First-principles data

Q: What does mBEEF give for Al substituting for Mg in MgHf2In3 [Cmmm] (1 in 6) (remark: doubtful: it includes the strain energy of another functional's geometry)?
A: The ΔE_sub is 0.18 eV.

Q: What does HSE06 hybrid DFT give for the Pd_Nb defect in CrB-type niobium monoboride [Cmcm, #63] (1 in 14)?
A: The ΔE_sub is 2.77 eV.

Task: estimate the DFT (PBEsol) result for Be2Zn2TeS3 [Cm] (remark: doubtful).
Answer: average electron effective mass 0.40 m_e

Q: What does MS-PBEl give for the NbIrCo (10-10) surface [P63/mmc, #194] (10.9 Å film) (remark: doubtful: it includes the strain energy of another functional's geometry)?
A: The surface formation energy is 2.59 J/m².